Task: estimate the r2SCAN+U result for orthorhombic Ba2BiFeO5 in Cmc2_1.
Answer: ΔEf -2.19 eV/atom